Sc2Sn3Br12 (space group R3c) by r²SCAN+rVV10 => computed bandgap 2.85 eV
NaSn6Ge24MoTe32 (space group P1) by HSE06 => computed bandgap 0.35 eV
VSb2I2 (space group P-3m1) by HSE06 => computed bandgap 1.71 eV
RbBa4TaNb12O22 (space group I4mm) by r²SCAN => computed bandgap 0.00 eV
tetragonal As2O5 by DD-RSH-CAM with spin-orbit coupling => computed bandgap 5.94 eV
CrV5F24 (space group P-1) by HSE06 => computed bandgap 2.80 eV
CrTi4O11 (space group P21/m) by DD-r²SCANH => computed bandgap 2.50 eV
Zr3SbO8 (space group P1) by G0W0 with spin-orbit coupling => computed bandgap 3.58 eV
K2CuSb (space group Cmcm) by HSE06 => computed bandgap 1.75 eV
pseudobrookite-type Sc2TiO5 by r²SCAN => computed bandgap 3.62 eV
RbZn3RhSe5 (space group R3m) by HSE06 => computed bandgap 2.07 eV
W4TeS7 (space group R3m) by r²SCAN+D4 => computed bandgap 1.22 eV